[SCAN+rVV10] Mn2InGa (P4/mmm) (remark: doubtful): volume = 15.7 Å³/atom